Simulation summary

[rev-vdW-DF2] 4-layer GaS slab stacked AbbA BaaB AbbA BaaB from bottom to top, sites lettered from the bottom, anions in capitals (remark: not checked against measurements; this method probably binds layers somewhat too strongly): binding energy per interface between layers = 15.78 meV/Å²
[optB88-vdW//rev-vdW-DF2] reaction Ni(tmeda)Cl2* + H* → Ni(tmeda)Cl* + HCl* on Al/Ni-terminated NiAl(110) precovered with 11.0 H per nm², 1.64 nm² cell, tmeda: tetramethylethylenediamine (remark: the same calculation in rev-vdW-DF2 missed its lab check on clean surfaces' barriers): ΔE‡ from the separately adsorbed reactants = 1.33 eV
[harmonic transition-state theory on optB88-vdW//rev-vdW-DF2] Si3H8* → SiH3SiHSiH3* + H* over Ni/Si-terminated NiSi(111) carrying 1.9 dmap/nm², 1.54 nm² cell, dmap: 1-dimethylamino-2-propoxide (remark: the same calculation in rev-vdW-DF2 missed its lab check on clean surfaces' barriers; the layer rearranges into a lower form than its reference; the layer has a lower arrangement that the search missed): lg(k_rev/s⁻¹) at 300 °C, site-normalised, unit coverages = 4.3
[TASK] O-vacancy defect with NH added, near the a-Al2O3/a-InGaZnO4 heterointerface, 0.2 Å into the amorphous InGaZnO4 from interface 1 (remark: one site in one model; the glass itself may hold the carrier; the passivant doesn't stay bonded at the defect; the defect moves or rebonds away from this site; includes a wider rearrangement of the stack; an unsure charge correction; the same calculation in HSE06 missed its lab check): +5/+3 CTL referenced to the VBM of amorphous InGaZnO4 = 0.94 eV
[HSE06 hybrid DFT] hexagonal germanium dioxide, In interstitial migration, path: the lowest for long-range travel along one line, charge +3 (remark: an unconfirmed saddle; not checked against measurements): migration energy = 0.39 eV
[HSE06 on r2SCAN+rVV10 geometries] antipolar o-ZrO2 (Pbca) with Ce substituted at 12.5% of the cation sites, clamped to the polar phase's (001) plane at 0% biaxial strain, in its own lowest orientation, one quasi-random Zr28Ce4O64 cell (remark: not checked against measurements): offset of the highest occupied level from that of the polar Pca2_1 film, aligned at the anions = -0.12 eV, conduction-band-minimum shift from the polar Pca21 film's value, anion-aligned = 0.00 eV
[DFT (PBEsol)] polar orthorhombic (Pca21) Hf0.5Zr0.5O2 with Tb on 12.5% of the cation sites and compensating vacancies on 3.12% of the O sites, stress-free, one quasi-random Hf14Zr14Tb4O62 cell, lowest unconstrained path found for polarization reversal in 32 formula units (remark: not checked against measurements): barrier height for polarization switching = 63.3 meV per formula unit
[RPBE//rev-vdW-DF2] the reaction Ti(CH3)Cl3* → TiCl3* + CH3* on Al-terminated Al3Ti(110) precovered with 10.7 C per nm², 1.4 nm² cell (remark: the surface itself rearranges; the layer rearranges into a lower form than its reference; an adsorbed state may be short-lived; it may split as it lands; the layer has a lower arrangement that the search missed; counts from the reactant's rearranged layer; the top may be too high, as its layer is in a higher form than the reactant's; may include a further rebuilding of the surface): ETS − EIS, with the adsorbed reactant as initial state = 0.64 eV
[r2SCAN on HSE06 geometries] monoclinic zirconia, Ga–Nb defect pair (Ga_Zr–Nb_Zr), charge +1, spin 1/2, about C1 symmetry (remark: a lower, rearranged state exists): total net spin on gallium atoms = -0.01 electrons, total net spin on niobium atoms = 0.00 electrons, total net spin on oxygen atoms = 1.04 electrons, total net spin on zirconium atoms = -0.03 electrons
[harmonic transition-state theory on r2SCAN+rVV10//rev-vdW-DF2] reaction CH2C(O)O* + O* → CHC(O)O* + OH* on the Rh(100) surface (remark: the same calculation in rev-vdW-DF2 missed its lab check on barriers): log10 of the forward rate coefficient in s⁻¹ per surface site at 200 °C, for unit coverages of the reactants = -1.1, log10 of the forward rate coefficient in s⁻¹ per surface site at 300 °C, for unit coverages of the reactants = 1.3, log10 of the forward rate coefficient in s⁻¹ per surface site at 400 °C, for unit coverages of the reactants = 3.0, lg(k_rev/s⁻¹) at 300 °C, site-normalised, unit coverages = 3.0
[rev-vdW-DF2] the reaction Cu(hfac)* → Cu* + hfac* on Al/Cu-terminated η2-CuAl(001) (axes b < c < a), hfac: hexafluoroacetylacetonate (remark: this method missed its lab check): ETS − EIS, with the adsorbed reactant as initial state = 0.83 eV
[HSE06-D3(BJ)//r2SCAN+rVV10] hydrogen-covered AlN(000-1), reaction AlCH3(g) + H* → AlH(CH3)* (insertion in a surface bond) at a surface N atom, H on three top atoms in four, 1.00 nm² cell (remark: its k-points omit Γ, so the gap may be too wide): computed thin-slab Eg including surface states prior to reaction = 4.06 eV, E_HOMO − E_vac of the slab before the reaction step = -4.77 eV, E_LUMO of the slab vs. vacuum (before the step) = -0.71 eV, computed E_gap (thin slab, incl. surface states, TS) = 2.73 eV, computed thin-slab band gap including surface states with the products adsorbed = 4.54 eV
[CCSD(T)//ωB97X-D3(BJ)] protolytic elimination of CH4 from B(CH3)2(OH) + H2O to form B(CH3)(OH)2 in the gas phase: ΔHr(T = 298 K) = -129.7 kJ/mol
[r2SCAN on HSE06 geometries] 4H-silicon carbide (P6_3mc), C–Mg defect pair (C_Si–Mg_Si), 4H polytype, charge +1, spin 3/2, on the hexagonal site of Si and the quasi-cubic site of Si, about Cs symmetry, nucleus: C with 3 Si at 1.85 to 1.86 Å and 1 Mg at 2.13 Å, 3.15 Å from the atom with the most spin, mean of 2 alike: ∫(ρ↑ − ρ↓) dV over the atom's Voronoi cell = 0.403 electrons
[rev-vdW-DF2] cyclo[CH2CH2CH2CHCH] adsorbed on Al/Ru-terminated RuAl(110): nearest-neighbour C_ads–Ru_surf distance = 2.20 angstrom, nearest-neighbour H_ads–Ru_surf distance = 1.93 angstrom, d_max(C-C) within the adsorbate = 1.54 angstrom, C–H bond distance in the adsorbate = 1.16 angstrom
[rev-vdW-DF2 on r2SCAN+rVV10 geometries] amorphous SnO2 network, one H2 molecule (remark: not checked against measurements; a learned potential made the glass; for the intact gas, which may also react with the glass): solution energy E_sol at the lowest-energy site (gas-phase reference, negative = bound, median over 5 simulation cells) = 0.31 eV
[harmonic transition-state theory on RPBE//rev-vdW-DF2] the reaction HCOOH* → HCO* + OH* on Mo(110) precovered with 10.7 CO per nm², 1.12 nm² cell (remark: the barrier may be too high, as the path starts above the reactants' lowest state): lg(k_rev/s⁻¹) at 300 °C, site-normalised, unit coverages = -0.6
[r2SCAN meta-GGA] indium gallium oxide (amorphous, 2 In per 1 Ga), O atom (bonded to 2 In and 1 Ga; 3.97 Å from the defect) at an O vacancy holding one H (charge +1; as H on metal; the missing O was bonded to 4 In; nearest metals In at 2.1 Å, In at 2.1 Å, In at 2.4 Å, In at 2.5 Å and Ga at 3.4 Å) (remark: such values missed their lab check; a learned potential made the glass): ¹⁷O quadrupolar coupling constant C_Q = 5.03 MHz, electric field gradient asymmetry parameter = 0.73
[HSE06 hybrid DFT] MgAl2O4 spinel (Fd-3m), Sr on Mg's site: lowest stable defect charge state = 0.00 e
[r2SCAN meta-GGA] wurtzite GaN (P63mc), Li on Ga's site next to Si on Ga's site, charge 0, Cs symmetry, local vibrational mode: the 11th highest of 11, in a phonon gap (remark: its lab check passed, but had no case like this): ν_harm = 358 cm-1, harmonic vibrational frequency with silicon-30 substituted for the defect's silicon-28 atom = 357 cm-1, ω_harm (⁶Li substituted for ⁷Li at the defect Li) = 370 cm-1, mode wavenumber in the harmonic approximation (one N 1.73 Å from the defect's Si labelled as ¹⁵N rather than ¹⁴N) = 356 cm-1
[r2SCAN+rVV10] AP-stacked MgCl2-on-HfS2 bilayer in the AbC CbA registry, sites lettered from the bottom, anions in capitals, strained to a common lattice (remark: not checked against measurements): E − E(AbC AcB) = 55.40 meV per unit cell, interlayer distance between facing atomic planes = 3.666 angstrom, dipole potential step (upper vacuum relative to lower vacuum) = 79.2 mV
[r2SCAN+rVV10] Ge4Se3S (P-1), interstitial W, an ordered alloy (remark: the spin is unsure; a lower state may be missing): N_unpaired (q = -4) = 0.0, local magnetic moment on the W atom in charge state +4, within its PAW sphere = 1.39 μ_B, local magnetic moment on the W atom in charge state +3, within its PAW sphere = 1.81 μ_B, local magnetic moment on the W atom in charge state +2, within its PAW sphere = 1.34 μ_B, local magnetic moment on the W atom in charge state +1, within its PAW sphere = 0.67 μ_B, local magnetic moment on the W atom in charge state -3, within its PAW sphere = 0.73 μ_B
[r2SCAN on HSE06 geometries] monoclinic gallium oxide, Mo-on-Ga substitution (Mo_Ga), charge +2, spin 1/2, on the Ga site with 6 O at a mean 2.00 Å, about Cs symmetry, nucleus: O with 3 Ga at 1.91 to 2.11 Å and 1 Mo at 2.09 Å, 2.09 Å from the atom with the most spin, mean of 2 alike (remark: in a test radical the isotropic part was over 25% off the all-electron value): ¹⁷O isotropic hyperfine coupling constant = -3.83 MHz, ¹⁷O dipolar hyperfine coupling T (A∥ = a_iso + 2T) = -3.37 MHz
[r2SCAN+rVV10] free-standing (101) slab of polar orthorhombic (Pca21) Hf0.5Zr0.5O2 with 8 cation layers, polar axis c, Hf and Zr in alternate planes, with 1 × (O replaced by 2 Cl) on each face per 37 Å² cell (remark: not checked against measurements; it may have no barrier to the lower form; only metastable): effective CN in cation plane 7, counted from the surface toward which the polarization points = 6.2, effective CN in cation plane 8, counted from the surface toward which the polarization points = 5.7
[optB86b-vdW on r2SCAN geometries] RuSi (ruthenium monosilicide) (Pm-3m), vacancy-assisted Rh migration, on Si's site, paired with a vacancy of Si (remark: the same calculation in r2SCAN missed its lab check; an upper bound): activation energy for diffusion with a frozen-in vacancy concentration = 1.92 eV
[HSE06 hybrid DFT] zinc-blende GaAs (F-43m), Sn on As's site (remark: spin-orbit coupling matters here, and is left out; a charge may not be stable; not checked against measurements): ε(0/1-) − Ev = 0.31 eV, Ec − ε(0/1-) = 1.04 eV; vs observed: GaAs (F-43m): defect level above the valence band 0.17 eV (for Sn, acceptor, As site); GaAs (zincblende, F-43m): defect level above the valence band 167 meV (for Sn, acceptor)
[HSE06 on r2SCAN geometries] Si (silicon) (Fd-3m), Hf_i at the 90° Shockley partial, Burgers vector 1/6⟨112⟩, line along ⟨110⟩, glide plane (111), core structure: glide set, with the double-period reconstruction, one defect per 15.4 Å of line (remark: the same calculation in r2SCAN missed its lab check): segregation energy to the dislocation with EF at VBM + 0.09 eV, sign chosen so that positive means attraction = 0.99 eV, segregation energy to the dislocation with EF at VBM + 0.97 eV, sign chosen so that positive means attraction = 1.25 eV
[HSE06 on r2SCAN geometries] amorphous Ga-Zn oxide (Ga:Zn = 2:1), O atom (neighbours Ga at 1.86 Å (which has 4 O), Ga at 1.88 Å (4 O), Zn at 1.95 Å (4 O); 2.94 Å from the defect) at an O vacancy (charge +2; the missing O was bonded to 2 Ga and 1 Zn; nearest metals Ga at 2.3 Å, Ga at 2.5 Å, Ga at 2.6 Å, Zn at 3.1 Å and Ga at 3.4 Å) (remark: such values missed their lab check; a learned potential made the glass): ¹⁷O quadrupolar coupling constant C_Q = 5.65 MHz, electric field gradient asymmetry parameter = 0.39
[r2SCAN-D4/SMD//B3LYP-D4] aqueous Ta–N bond scission via acid hydrolysis with H3O⁺ in a TaO(OH)2-NHTaO(OH)2 cluster representing the oxidized surface of tantalum nitride, 3 further explicit waters, etchant at 1 mol/L, hydrolysis (remark: this method missed its lab check; the metal has fewer neighbors than in many solids, so may react far more easily than its film; the metal may hold too few waters; ωB97M-V's barriers on metals are below measured ones; forms with a further bridge, which can be much lower, were left out): Gibbs free energy barrier at 25 °C (largest rise from the reactants or any preceding minimum) = 42.4 kJ/mol, log10 of the Eyring rate constant per bond (s⁻¹) at 25 °C and 1 M etchant = 5.4
[r2SCAN meta-GGA] B atom inserted into amorphous Ni50Zr50, relaxed from the largest voids, mean over sites (remark: this method missed its lab check; a learned potential made the glass; single hops understate the barrier to diffusion): lowest single-hop migration barrier = 0.88 eV
[PBEsol + defect scattering theory] monoclinic Al8Mo3 (#12), off-center Cl on Al's site, the 4i Al site whose nearest neighbor is Al at 2.65 Å, cell with β = 101° (remark: not checked against measurements; only the initial slope, as a whole at.% may add far less; may not be converged with the cell's size): Δρ0,avg/c in the dilute limit = 11700 μΩ cm per at.%
[RPBE on rescaled r2SCAN geometries] Ni2Al3 (P-3m1), freestanding nanowire (growth direction [0001], diameter 1.06 nm), 32 atoms per repeat, as Al19Ni13 (remark: not checked against measurements): E − E_bulk per atom (0 K, μ of excess atoms set to that of metallic Ni) = 0.529 eV per atom, excess energy normalised by nominal surface area (T = 0 K, extra atoms referred to nickel metal) = 1.61 J/m²